Task: estimate the PW6B95-D3(BJ)//ωB97X-D3(BJ) result for the bimolecular gas-phase exchange MoOF4 + SiCl4 → MoOClF3 + SiCl3F (remark: not checked against measurements; part of the path wasn't followed, so the barrier may be higher).
Answer: transition-state enthalpy at 298 K (relative to the separated reactants, singlet path) 66.9 kJ/mol

Q: What does PW6B95-D3(BJ)//ωB97X-D3(BJ) give for the gas-phase reaction Ru(C2H5)Cp(CO)2 + Si(OH)(OSiH3)3 → Ru(OSi(OSiH3)3)Cp(CO)2 + C2H6 (second reactant: a molecular model of a lone silanol; surface modeled: silica) (remark: not checked against measurements; a lower saddle may exist)?
A: The transition-state enthalpy at 298 K (relative to the separated reactants, singlet path, step 1 of 2) is 118.1 kJ/mol.

Task: estimate the PBE0-D3(BJ)//ωB97X-D3(BJ) result for the gas-phase silylation Cu(dmap)2 + SiHCl3 → Cu(SiCl3)(dmap) + Hdmap (Hdmap: 1-dimethylamino-2-propanol, dmap: 1-dimethylamino-2-propoxide) (remark: not checked against measurements).
Answer: transition-state enthalpy at 298 K (relative to the separated reactants, doublet path, step 2 of 2) 10.9 kJ/mol

Q: What does r2SCAN-D4//ωB97X-D3(BJ) give for the gas-phase abstraction HfI4 + GeH3 → HfI3 + GeH3I (remark: the same calculation in ωB97M-V missed its lab check on activation energies; the saddle lies below the separated products; part of the path wasn't followed, so the barrier may be higher; strong spin-orbit coupling is left out)?
A: The transition-state enthalpy at 298 K (relative to the separated reactants, doublet path) is 54.9 kJ/mol.

Q: What does ωB97M-V//ωB97X-D3(BJ) give for the bimolecular gas-phase exchange MoBr4 + SiH2Cl2 → MoHBr3 + SiHBrCl2 (remark: not checked against measurements; part of the path wasn't followed, so the barrier may be higher)?
A: The transition-state enthalpy at 298 K (relative to the separated reactants, triplet path) is 90.8 kJ/mol.

Q: What does PW6B95-D3(BJ)//ωB97X-D3(BJ) give for the gas-phase protolysis ScCp3 + N2H4 → Sc(NH2NH)Cp2 + CpH (remark: the same calculation in ωB97M-V missed its lab check on activation energies)?
A: The transition-state enthalpy at 298 K (relative to the separated reactants, singlet path, step 2 of 2) is 13.2 kJ/mol.

Q: What does PBE0-D3(BJ)//ωB97X-D3(BJ) give for the gas-phase ligand exchange RuF5 + SiH2I2 → RuF4I + SiH2FI (remark: not checked against measurements; DFT didn't confirm the whole path)?
A: The transition-state enthalpy at 298 K (relative to the separated reactants, quartet path, step 3 of 3) is -43.5 kJ/mol.

Task: estimate the PBE0-D3(BJ)//ωB97X-D3(BJ) result for the gas-phase oxidative addition Co(CH2CHCH2)(CO)2 + HI → CoH(CH2CHCH2)I(CO)2 (remark: the same calculation in ωB97M-V missed its lab check on activation energies).
Answer: transition-state enthalpy at 298 K (relative to the separated reactants, singlet path, step 2 of 2) -14.8 kJ/mol

Task: estimate the CCSD(T)//ωB97X-D3(BJ) result for the bimolecular gas-phase exchange HfCl4 + SiF4 → HfCl3F + SiClF3 (remark: not checked against measurements; part of the path wasn't followed, so the barrier may be higher; its basis overbinds saddles with such heavy atoms, so the barrier is probably too low).
Answer: transition-state enthalpy at 298 K (relative to the separated reactants, singlet path) 74.8 kJ/mol

Task: estimate the ωB97M-V//ωB97X-D3(BJ) result for the bimolecular gas-phase exchange PtHCl(CO)2 + SiH4 → PtH2(CO)2 + SiH3Cl (remark: not checked against measurements).
Answer: transition-state enthalpy at 298 K (relative to the separated reactants, singlet path, step 2 of 2) 67.2 kJ/mol

Task: estimate the ωB97M-V//ωB97X-D3(BJ) result for the reaction Ta(N(CH3)2)5(g) + SiH2Cl2(g) → Ta(N(CH3)2)4(SiHCl2)(g) + HN(CH3)2(g) (remark: not checked against measurements).
Answer: transition-state enthalpy at 298 K (relative to the separated reactants, singlet path, step 1 of 2) 69.3 kJ/mol

Q: What does r2SCAN-D4//ωB97X-D3(BJ) give for the bimolecular gas-phase exchange PtF6 + In(CH3)3 → Pt(CH3)F5 + In(CH3)2F (remark: not checked against measurements; one step's saddle wasn't found in DFT; strong spin-orbit coupling is left out)?
A: The transition-state enthalpy at 298 K (relative to the separated reactants, triplet path, step 2 of 2) is -269.6 kJ/mol.

Q: What does ωB97M-V//ωB97X-D3(BJ) give for the gas-phase ligand exchange Sc(MeCp)3 + Al(CH3)3 → Sc(MeCp)2(CH3) + Al(MeCp)(CH3)2 (remark: not checked against measurements)?
A: The transition-state enthalpy at 298 K (relative to the separated reactants, singlet path, step 1 of 2) is -2.7 kJ/mol.

Q: What does ωB97M-V//ωB97X-D3(BJ) give for the gas-phase abstraction Ir(acac)(CO)2 + O → Ir(CH3C(O)CHC(CH2)O)(CO)2 + OH (acac: acetylacetonate) (remark: this method missed its lab check on activation energies)?
A: The transition-state enthalpy at 298 K (relative to the separated reactants, triplet path, step 1 of 2) is 20.7 kJ/mol.

Task: estimate the PBE0-D3(BJ)//ωB97X-D3(BJ) (ωB97X-V for some structures) result for the bimolecular gas-phase exchange NiCl2 + SiH2Cl2 → NiHCl + SiHCl3 (remark: not checked against measurements).
Answer: transition-state enthalpy at 298 K (relative to the separated reactants, triplet path, step 1 of 2) 12.8 kJ/mol

Q: What does ωB97M-V//ωB97X-D3(BJ) give for the gas-phase reaction Hf(CH3O)3Cp + SiH(OSiH3)3 → HfH(CH3O)2Cp + Si(OCH3)(OSiH3)3 (second reactant: a molecular model of a hydride; surface modeled: silica) (remark: not checked against measurements; DFT didn't confirm the whole path)?
A: The transition-state enthalpy at 298 K (relative to the separated reactants, singlet path, step 1 of 2) is -13.5 kJ/mol.